According to r²SCAN, Ag4Y3Ge4 (Immm) has a temperature coefficient of resistance (TCR) at 300 K of 0.35 % per K, a resistivity ρ at T = 77 K of 6.3 μΩ cm, an electrical resistivity ρ at 300 K of a 8 nm wire oriented along the most favourable of the three axes of 40 μΩ cm, a current-weighted electron mean free path at 300 K of 11 nm, a Drude scattering time τ at 300 K of 16 fs and a κ_el at 300 K from the Wiedemann–Franz relation of 22 W/(m·K). According to r²SCAN, IrO2 (P42/mnm) has a temperature coefficient of resistance (TCR) at 300 K of 0.57 % per K, a resistivity ρ at T = 77 K of 0.49 μΩ cm, an electrical resistivity ρ at 300 K of a 8 nm wire oriented along the most favourable of the three axes of 20 μΩ cm, a current-weighted electron mean free path at 300 K of 15 nm, a Drude scattering time τ at 300 K of 37 fs and a κ_el at 300 K from the Wiedemann–Franz relation of 85 W/(m·K). At the PBEsol+SOC level, PdPtAuIn (Pmmm) shows a temperature coefficient of resistance (TCR) at 300 K of 0.35 % per K, a resistivity ρ at T = 77 K of 2.3 μΩ cm, an electrical resistivity ρ at 300 K of a 8 nm wire oriented along the most favourable of the three axes of 36 μΩ cm, a current-weighted electron mean free path at 300 K of 24 nm, a Drude scattering time τ at 300 K of 34 fs and a κ_el at 300 K from the Wiedemann–Franz relation of 63 W/(m·K). According to r²SCAN, Ga3OsTb (Pm-3m) has a temperature coefficient of resistance (TCR) at 300 K of 0.35 % per K, a resistivity ρ at T = 77 K of 8.7 μΩ cm, an electrical resistivity ρ at 300 K of a 8 nm wire oriented along the most favourable of the three axes of 78 μΩ cm, a current-weighted electron mean free path at 300 K of 5.4 nm, a Drude scattering time τ at 300 K of 8.4 fs and a κ_el at 300 K from the Wiedemann–Franz relation of 16 W/(m·K).